Computed values

formula; case; functional; remark; transition-state energy relative to the adsorbed state [eV]; transition-state energy relative to the separated reactants [eV]
a-SiO2 slab with 4.1 surface OH per nm²; "reaction MeSO3H → O3SMe* + H* (by O-H scission, opening one of the surface's Si-O bonds; MeSO3H = methanesulfonic acid), A = 1.45 nm² per cell"; optB88-vdW//r2SCAN+rVV10; "r2SCAN+rVV10 missed its lab check on barriers; a lower path may exist; one patch of a glass that a learned potential made; the slab has a lower form"; 1.31; -0.04